DFT results

Task: estimate the ωB97X-D3(BJ) result for the gas-phase reaction between Si(OCH3)4 and NH2 yielding Si(OCH2)(OCH3)3 and NH3 by abstraction.
Answer: length of the reacting C–H bond in the first reactant 1.10 angstrom, C–H Mayer bond order in the first reactant (reacting bond) 0.97 and Hirshfeld charge q(C) at the first reactant's reaction site -0.02 e

Task: estimate the ωB97X-D3(BJ) result for Rh(Me-amd)(CO)2(g) + Cl(g) → Rh(CH3NC(CH3)NCH2)(CO)2(g) + HCl(g) (Me-amd: N,N'-dimethylacetamidinate).
Answer: length of the reacting C–H bond in the first reactant 1.10 angstrom, C–H Mayer bond order in the first reactant (reacting bond) 0.96, Hirshfeld charge of Rh in the first reactant 0.22 e and Hirshfeld charge q(C) at the first reactant's reaction site -0.07 e